DFT results

[r2SCAN on HSE06 geometries] zircon-type HfSiO4, defect pair of a F-for-O substitution and an Y-for-Hf substitution, net charge -1, electron spin 1/2, roughly Cs local symmetry (remark: this charge is never the stable one): total net spin on fluorine atoms = 0.00 electrons, total net spin on hafnium atoms = 0.07 electrons, total net spin on oxygen atoms = 0.41 electrons, total net spin on silicon atoms = 0.53 electrons, total net spin on yttrium atoms = 0.00 electrons